Computed values

| Compound | Symmetry | Theory | VB1–VB2 splitting [eV] |
|---|---|---|---|
| RaPo | Fm-3m, #225 | r2SCAN+rVV10 | 0.00 |
| BiWO4F | C2/m, #12 | r²SCAN | 0.23 |
| C17H16INO2 | P21 | r2SCAN+rVV10 | 0.02 |
| BeAl2S4 | I-4, #82 | r²SCAN | 0.00 |
| C30H44P2PtS2 | P-1, #2 | r2SCAN+rVV10 | 0.15 |
| C12H18BrNO3 | P21 | r2SCAN+rVV10 | 0.01 |
| YCuS2 | P2/m, #10 | r²SCAN | 0.00 |
| K3InSi2O7 | P63/mmc | r²SCAN | 0.00 |
| La4N2Se3 | Pnma, #62 | r2SCAN+rVV10 | 0.00 |
| BaCa2SbAs | P4mm | r2SCAN+rVV10 | 0.29 |
| K2TiPoS2 | Cmcm | r2SCAN+rVV10 | 0.41 |
| Na2Al2Sb3 | P21/c, #14 | r2SCAN+rVV10 | 0.00 |
| orthorhombic BiNbO4 | - | r²SCAN | 0.00 |
| Cs5AgBi2 | R-3m | r2SCAN+rVV10 | 0.25 |
| (NH4)2PdBr6 | Fm-3m, #225 | r2SCAN+rVV10 | 0.00 |
| P4S3 | Pnma, #62 | r2SCAN+rVV10 | 0.00 |
| NaYO2 | R-3m | r²SCAN | 0.00 |
| Rb2Th2S5 | Cmce, #64 | r2SCAN+rVV10 | 0.00 |
| C10H13ClN2O3S | P21, #4 | r2SCAN+rVV10 | 0.00 |
| Cs8O3Cl2 | C2/m, #12 | r2SCAN+rVV10 | 0.00 |
| InSb2O4Br | P4/mmm, #123 | r²SCAN | 0.80 |
| Bi4O4Se3 | Amm2 | r²SCAN | 0.78 |
| Ag2CdSnSe2S2 | Fmm2 | r2SCAN+rVV10 | 0.07 |
| Ca3PbTe4 | Cmmm, #65 | r2SCAN+rVV10 | 0.03 |